Zr3RuO (Cmcm); vdW-DF; average DOS within approximately ±0.2 eV of the Fermi level: 0.593 states/eV per atom
Ni2AuIn (P6mm), (10-10) surface, 5.8 Å film; HSE (remark: doubtful); average DOS within approximately ±0.2 eV of the Fermi level: 0.298 states/eV per atom